Formula & Symmetry & Case & Method & Result \\
\hline
Sn$_2$TeS$_6$ & P$\bar{3}$1m, no. 162 & - & HSE06+D3(BJ) & theoretical band-gap energy 1.38 eV \\
Co$_4$NiPt$_4$Cu & Cm, no. 8 & under 6 GPa pressure & DFT (PBEsol) & total magnetic moment per atom 0.90 Bohr magnetons per atom \\